Calculations on an O atom (bonded to 2 Si at 1.62 to 1.65 Å with an angle of 132°; 2.6 Å from the defect's centre; 6.3 Å into the amorphous SiO2 from the interface) at an O vacancy (charge 0; 4.9 Å into the amorphous SiO2 from the interface) in a stack of monoclinic HfO2(001) on amorphous SiO2 with HSE06 ΔSCF (remark: atoms' shifts narrowly missed their lab check; one small model of the interface; includes this model's interface dipole) yield an O 1s core-level shift relative to the mean binding energy inside the defect-free monoclinic HfO2 of 1.57 eV. With PBE0-D4//rev-vdW-DF2, we obtain for solid Hf(C15H28N3)(NMe2)3 (C15H28N3 has SMILES CN(C)C(=NC1CCCCC1)[N-]C1CCCCC1) (molecular crystal, sp. gr. P21/c, Z(primitive) = 4, assumed isotypic with the Ti analogue) (remark: the same calculation in rev-vdW-DF2 missed its lab check on differences between like compounds) a static-lattice sublimation energy of 117.5 kJ/mol, an approximate solid-to-gas enthalpy change at 298 K (static energy change − 2RT) of 112.5 kJ/mol and a change in D4 dispersion energy on sublimation (static, gas minus crystal) of 140.2 kJ/mol. With HSE06 at r²SCAN's lattice, we obtain for the complex formed by a P-for-Te substitution and a Te vacancy defect (P_Te–Vac_Te) in zinc-blende ZnTe (charge +1, Cs symmetry, local vibrational mode: the highest of 4, mainly a stretch of Zn-P) an ω_harm (64-site cell, 1 k-point) of 382 cm-1. Calculations on a freestanding (001)-oriented tetragonal Hf0.5Zr0.5O2 (P42/nmc) thin film with a thickness of 6 cation layers (Miller indices referred to a 3.6 × 3.6 × 5.2 Å cell, alternating Hf and Zr planes, 1 O adsorbed as peroxide per 26 Å² cell on each surface) with HSE06 on r²SCAN+rVV10 geometries (remark: not checked against measurements; it may have no barrier to the lower form; only metastable) yield a specific surface energy (mean of both faces, relative to the crystal and free O2 at 0 K) of 1.4 J m⁻², an energy measured from the monoclinic (P21/c) bulk and a reservoir of free O2 at 0 K of 510.2 meV per cation and an unsigned vacuum potential jump ΔV_vac between opposite faces of 0.00 eV. With harmonic transition-state theory on RPBE//rev-vdW-DF2, we obtain for the reaction C2* → 2 C* on Si-terminated HfSi(210) (axes b < c < a) (remark: the surface itself rearranges; the saddle has no imaginary mode on a rigid slab) a lg(k_rev/s⁻¹) at 300 °C, site-normalised, unit coverages of 7.6. Calculations on the reactant complex of the gas-phase ligand exchange SiH2F2 + BH3 → SiH3F + BH2F (singlet) with ωB97X-D3(BJ) yield a r_Si–F (bond cleaved in the reaction) of 1.59 Å, a Mayer bond order of the Si–F bond broken in the reaction of 1.14, a r_B–H (bond cleaved in the reaction) of 1.23 Å, a Mayer bond order of the B–H bond broken in the reaction of 0.68, a d(Si–H) for the bond formed by the reaction of 1.92 Å and a bond order (Mayer) of the Si–H bond formed on going from reactants to products of 0.27. With rev-vdW-DF2//r²SCAN+rVV10, we obtain for the reaction OH* + NH3 → NH2* + H2O (surface group's replacement) on hydroxylated hexagonal La2O3(0001) (10.0 OH nm⁻²) (surface supercell of 1.20 nm²) (remark: not checked against measurements) an adsorption energy before reaction (negative if bound) of -0.52 eV and a reaction energy for the lowest-energy site found, between separated reactants and separated products of 0.89 eV. With r²SCAN+rVV10//rev-vdW-DF2, we obtain for the reaction Si2H6* + Cl* → SiH3SiH2* + HCl* on Si-terminated PtSi(011) (axes b < a < c) precovered with 6.3 Cl per nm² (A = 1.58 nm²) (remark: the same calculation in rev-vdW-DF2 missed its lab check on clean surfaces' barriers; the barrier may be too high, as the path starts above the reactants' lowest state; the surface itself rearranges; the layer rearranges into a higher form than its reference, and a lower one may exist; the clean surface's value is doubtful) a change in transition-state energy from the clean surface, with both energies relative to the gas of 2.63 eV. Calculations on an added F atom (bonded to 1 Si at 1.61 Å; 0.5 Å into the amorphous Si2N2O from the interface) at a Si dangling bond (backed by three Si) with added F (charge 0; 0.3 Å into the Si from the interface) in a stack of Si2N2O on Si(001) with HSE06 ΔSCF (remark: atoms' shifts narrowly missed their lab check; one small model of the interface) yield a F 1s BE (vs. Si VBM, calibrated to one measured peak) of 685.06 eV. With r²SCAN, we obtain for an O atom (bonded to 3 Ga; to 2 Ga and 1 Zn without the defect; 1.95 Å from the defect) at an O vacancy (charge +2; the missing O was bonded to 2 Ga and 1 Zn; nearest metals Ga at 1.6 Å, Ga at 2.0 Å, Zn at 2.4 Å, Ga at 3.3 Å and Zn at 3.3 Å) in a-InGaZnO (In:Ga:Zn = 1:3:6) (remark: such values missed their lab check; a learned potential made the glass; includes a lasting rearrangement of the glass) a nuclear quadrupole coupling constant C_Q of ¹⁷O of 6.96 MHz and an electric field gradient asymmetry parameter of 0.51. Calculations on antipolar orthorhombic (Pbca) ZrO2 with V on 12.5% of the cation sites and N on 6.25% of the anion sites (stress-free, one quasi-random Zr28V4O60N4 cell) with LDA (remark: not checked against measurements) yield a calculated electronic band gap (counting any defect levels) of 2.1 eV. With PBEsol, we obtain for the band of the antisymmetric N-C stretch of CH2 bonded to C and N (mixed with the rock of CH3 bonded to C; rock of CH2 bonded to C and N; 6 modes per cell) at the reacting site after the step Si-H* + Hf(NEt2)4 → Si-Hf(NEt2)3* + HNEt2 on Si(100)-(2×1), with one H on each dimer atom (1.2 nm² cell) (remark: the product may have lower forms) an intensity-weighted mean harmonic frequency of 1156 cm-1. With RPBE ΔSCF on r²SCAN+rVV10 geometries, we obtain for a Ni atom (in C5H5Ni; bonded to 5 C, and to N of the surface) of reacted NiCp2 (split into C5H5Ni (on N) and C5H5 (on Ti)) on bare TiN(100) (coverage 0.86 per nm²) (remark: its lab check passed, but had no case like this; its calibration, in a metal, may not carry over; other products may be lower; less sure for a transition metal in a compound) a Ni 2p3/2 binding energy (referenced to the Fermi level, calibrated to one measured line) of 852.71 eV. With HISS, we obtain for near-interface V_N, SiO2 on the polar faces of GaN (3.2 Å into GaN from interface 2, N-face GaN (000-1) / SiO2, 4-fold Ga coordination) (remark: one site in one model; shallow levels aren't counted) a lowest-energy charge state with the Fermi level at the GaN valence band edge of 3 e and a stable charge state at the CBM of GaN of -1 e. With HSE06 on r²SCAN geometries, we obtain for an O atom (bonded to 1 Ga and 3 Zn; 2.54 Å from the defect) at interstitial H (charge -1; as H on metal; nearest metals Zn at 1.6 Å, Ga at 1.8 Å, Zn at 2.4 Å, Ga at 3.0 Å and Zn at 3.1 Å) in amorphous Ga-Zn oxide (Ga:Zn = 1:1) (remark: such values missed their lab check; a learned potential made the glass; usually not the lowest form at this charge) a nuclear quadrupole coupling constant C_Q of ¹⁷O of -2.27 MHz. With PBEsol, we obtain for CaO (Fm-3m) (under uniaxial tension along [111], all other stress components relaxed) (remark: the same calculation in r2SCAN missed its lab check; in r2SCAN an instability sets in before the peak) an ideal strength in tension (first peak of the true stress vs. strain curve) of 53.7 GPa. Calculations on a loss peak (mostly the O-H stretch of hydrogen-bonded OH bonded to two Hf) in the infrared difference spectrum (after less before, reacting groups only, field normal to the surface, 20 cm-1 line width) of the step O-H* + ZrCl4 → O-ZrCl3* + HCl on OH-covered monoclinic HfO2(-111) (2.3 terminal OH nm⁻², 2.3 bridging OH nm⁻²) (simulation cell of 1.3 nm²) with r²SCAN+rVV10 (remark: not checked against measurements; the product may have lower forms) yield a per-cell reduction in infrared intensity I_IR, from peak height as a single-line equivalent of 75 km/mol. Calculations on the 12 O atoms (those within 4 Å of the defect) at an O vacancy (charge 0; the missing O was bonded to 1 In, 1 Ga and 2 Zn; nearest metals Zn at 1.6 Å, Zn at 1.6 Å, In at 2.0 Å, Ga at 2.3 Å and Zn at 3.3 Å) in a-InGaZnO (In:Ga:Zn = 2:1:3) with r²SCAN (remark: not checked against measurements; a learned potential made the glass) yield an initial-state ⟨E_B(defect) − E_B(no defect)⟩ for the O 1s level of the same atoms of 0.19 eV. Calculations on the loss of one H atom from adsorbed CH3O to the Rh(100) surface, leaving HCHO* and H* with harmonic transition-state theory on RPBE//rev-vdW-DF2 yield a log10 of the forward rate coefficient in s⁻¹ at 200 °C of 6.8, a log10 of the forward rate coefficient in s⁻¹ at 300 °C of 7.8, a log10 of the forward rate coefficient in s⁻¹ at 400 °C of 8.5 and a lg(k_rev/s⁻¹) at 300 °C, site-normalised, unit coverages of 6.1. Calculations on the band of the bend of OH bonded to three Al (the 3rd highest in wavenumber of 4 such; one mode per cell) at the reacting site after the step O-H* + HfCl4 → O-HfCl3* + HCl on hydroxylated α-Al2O3(1-102) (4.1 terminal OH/nm², 4.1 bridging OH/nm²) (simulation cell of 1.2 nm²) with r²SCAN+rVV10 (remark: not checked against measurements; the product may have lower forms) yield an out-of-plane IR intensity per cell of 0.9 km/mol. Calculations on a C atom (bonded to 2 H and 2 C) of intact adsorbed EtCOOH on hydroxylated (-111) surface of monoclinic ZrO2 with 4.5 bridging OH groups per nm² (adsorbed at an areal density of 0.75/nm²) with PBEsol ΔSCF on r²SCAN+rVV10 geometries (remark: not checked against measurements; at best metastable, as a reacted form is lower; a bond of the surface opens) yield a core-level C 1s binding-energy shift (relative to C bonded to 2 H and 2 C in gaseous EtCOOH) of -1.25 eV. With r²SCAN, we obtain for a Cl-for-As substitution (Cl_As) in zinc-blende GaAs (net magnetization 1 μB (q = +1), 0 μB (q = 0)) (remark: one charge is never the lowest (negative U)) a mass-weighted atomic displacement between the relaxed +1 and 0 charge states of 13.50 amu^½ Å and a maximum displacement of any atom between the q = +1 and q = 0 geometries of 0.92 Å. Calculations on a freestanding nanowire (growth direction [0001], diameter 1.25 nm) of Pt2Al3 (P-3m1) (periodic Al24Pt16 cell of 40 atoms, current parallel to the wire, at 300 K) with PBEsol on rescaled r²SCAN geometries (remark: not checked against measurements) yield a ballistic conductance G_b of 7.11 G₀, a specific ballistic conductance G_b/A of 0.450 ×10¹⁵ S/m², a ballistic conductance per unit area relative to bulk of 1.36 and a bulk-normalized conductivity (CRTA, same τ as bulk) of 0.667. With HSE06, we obtain for the complex formed by a Zr-for-Al substitution and an Al vacancy defect (Zr_Al–Vac_Al) in wurtzite AlN (P6_3mc) (charge 0, spin 1, about Cs symmetry, nucleus: N with 3 Al at 1.87 to 1.89 Å, with the most spin, mean of 2 alike) a ¹⁴N Fermi contact hyperfine constant of 14.3 MHz, a ¹⁴N dipolar HFCC A_dip (A∥ = A_iso + 2A_dip) of 19.0 MHz, a ¹⁴N quadrupole coupling constant e²qQ/h of 5.59 MHz, an asymmetry parameter η of 0.02, a net unpaired spin inside the atomic Voronoi polyhedron of 0.844 electrons and a spin-up minus spin-down s occupation in the atom's PAW sphere of 0.021 electrons. With r²SCAN, we obtain for a normal As–As bond plus 2 extra H atoms near the interface of Al2O3 with As-terminated GaAs(001) (1.0 Å deep in GaAs, interface 1, top As-terminated GaAs(001)/Al2O3 interface) (remark: one site in one model; one charge is only metastable; the passivant doesn't stay bonded at the defect; the defect moves or rebonds away from this site; its depth differs with its charge; the same calculation in HSE06 missed its lab check) an ε(+2/+1) − E_VBM, GaAs of -2.06 eV. Calculations on an O atom (bonded to 1 In, 1 Ga and 1 Zn; to 1 In, 1 Ga and 2 Zn without the defect; 2.11 Å from the defect) at an O vacancy (charge +2; the missing O was bonded to 2 In, 1 Ga and 1 Zn; nearest metals Ga at 2.1 Å, In at 2.3 Å, Zn at 2.6 Å, In at 3.1 Å and Zn at 3.3 Å) in a-InGaZnO (In:Ga:Zn = 1:2:1) with r²SCAN (remark: not checked against measurements; a learned potential made the glass; without the cell's charged background, about 0.2 eV higher per unit of positive charge; with the core hole its sign may differ) yield an O 1s BE shift (initial state only) vs. mean O BE of the defect-free film of 0.53 eV and an initial-state ΔBE(O 1s) vs. the same atom without the defect of 0.51 eV. With PBE0-D4//rev-vdW-DF2, we obtain for solid La(C9H15O2)3(bipy) (C9H15O2 has SMILES CC(C)C(=O)C=C([O-])C(C)C) (molecular crystal, space group P-1, 4 formula units per primitive cell, hypothetical packing copied from the Er analogue) (remark: the same calculation in rev-vdW-DF2 missed its lab check on differences between like compounds) a static-lattice sublimation energy of 173.6 kJ/mol, an approximate solid-to-gas enthalpy change at 298 K (static energy change − 2RT) of 168.7 kJ/mol and a change in D4 dispersion energy on sublimation (static, gas minus crystal) of 201.6 kJ/mol. Calculations on a Sn-for-Se substitution (Sn_Se) in B1 PbSe with r²SCAN+rVV10 with HSE06 band edges (remark: spin-orbit coupling matters here, and is left out; a lower state may be missing; a charge may not be stable; this method missed its lab check) yield a (-1/0) defect level above the top of the valence band of 0.30 eV, a (-1/0) defect level below the bottom of the conduction band of 0.42 eV, a (-2/-1) defect level above the top of the valence band of 0.31 eV and a (-2/-1) defect level below the bottom of the conduction band of 0.41 eV. Calculations on the reaction Ge-Se + H2O → Ge-OH + H-Se of one molecule with one Ge-Se bond in amorphous GeSe2 (at one 2.34 Å bond picked for a low transition state, with the attacked Ge bonded to 4 Se, and the leaving Se to 2 Ge at an angle of 103° to the bond) with transition-state theory on r²SCAN+rVV10 (remark: not checked against measurements; a learned potential made the glass; the highest of 2 saddles; rough, as the saddle's unstable mode wasn't resolved; no tunnelling or back reaction) yield a log10(A/s⁻¹) at 25 °C (ZPE term included in A) of 12.6, a log₁₀ of the elementary-step rate constant in s⁻¹ once the molecule has reached the bond, at 400 °C of 9.5, a base-10 logarithm of the per-bond reaction rate in s⁻¹ under equilibrium with the gas phase (p = 1 bar, T = 400 °C) of 1.8, a log10(A/s⁻¹) at 400 °C (ZPE term included in A) of 11.9, a log₁₀ of the elementary-step rate constant in s⁻¹ once the molecule has reached the bond, at 900 °C of 10.3 and a base-10 logarithm of the per-bond reaction rate in s⁻¹ under equilibrium with the gas phase (p = 1 bar, T = 900 °C) of 3.0. With transition-state theory on r²SCAN+rVV10, we obtain for the reaction Se-Se + H2 → Se-H + H-Se of one molecule with one Se-Se bond in amorphous-phase As2Se3 (at a representative 2.37 Å bond whose attacked Se binds 1 Se and 1 As and whose leaving Se binds 1 Se and 1 As at 101° to the bond) (remark: not checked against measurements; a learned potential made the glass; other bonds change too; no tunnelling or back reaction) a log10(A/s⁻¹) at 900 °C (ZPE term included in A) of 11.6. With r²SCAN+rVV10, we obtain for a polar Pca2_1 Hf0.5Zr0.5O2(111) slab between the (0001) faces of two ruthenium electrodes shorted together (6 cation planes thick, ordered alloy, hcp Ru strained to fit the film, abrupt single-domain model, polarization counted from cubic fluorite, with In in place of all the outermost cations and 1/2 O removed for each outermost cation at its top interface, polarized toward the top interface) (remark: not checked against measurements) an electron barrier shift ΔΦ_e at the upper interface (nonstoichiometric minus stoichiometric) of 0.88 eV. Calculations on polar orthorhombic Hf0.5Zr0.5O2 (space group Pca2₁) ((101) film with ε_xx = ε_yy = 0% in the film plane, one Hf16Zr16O64 SQS supercell, all polar units switched together via the tetragonal phase) with LDA (remark: the same calculation in r2SCAN+rVV10 missed its lab check; real films switch at far lower fields) yield an E_c (intrinsic, max. path slope, forward) of 15.2 MV/cm and a backward intrinsic coercive field (maximum-slope estimate from the switching path) of 15.1 MV/cm.